Task: estimate the result of a mean-field microkinetic model on r2SCAN+rVV10//rev-vdW-DF2 (worse than guessing on published processes) for thermal ALD of Cu on Cu(111) using Cu(dmap)2 followed by O2 (doses: 10 Pa for 2 s then 100 Pa for 10 s, with 5 s purges, dmap: 1-dimethylamino-2-propoxide) (remark: this model missed its lab check; deposition by the precursor itself is probably false at low temperatures; the growth of metal is probably false, as such processes give oxides; the precursor already loosens a ligand as it lands; the model has no sink for the precursor's carbon, so any that stays limits growth; saturation is unsure, as dense layers rebuild the surface; unlimited, CVD-like growth from an endless supply of gas, with solid C favoured).
Answer: net Cu growth per cycle at 300 °C 77000 atoms/nm² and net Cu growth per cycle at 400 °C 120000 atoms/nm²